r2SCAN run on MoTa₅ (Cmmm, No. 65) finished: density ρ = 15.76 g/cm³, mean nearest-neighbour distance = 2.798 Å, a = 3.261 Å, b-axis length = 13.90 Å, c lattice constant = 4.651 Å, avg. distance from Ta to its 8 NNs = 2.843 Å
r2SCAN run on InPd₂Ti (P4/mmm, No. 123) finished: density ρ = 9.334 g/cm³, mean nearest-neighbour distance = 2.741 Å, a = 3.249 Å, c lattice constant = 6.329 Å, average Ti-site bond length (8 nearest neighbors) = 2.688 Å